Simulation summary

CaCo₂MnO₆ (space group P-6c2, #188) / DFT-r2SCAN / volume 11.3 Å³/atom